Computed values

According to LAK on r2SCAN geometries, an O atom (bonded to 3 In and 1 Zn at 1.98 to 2.19 Å) in amorphous InGaZnO4 (cooled at 3 K/ps) (defect-free, quenched sample 7) (remark: such values missed their lab check; a learned potential made the glass) has a C_Q (e²qQ/h) of ¹⁷O of 1.04 MHz.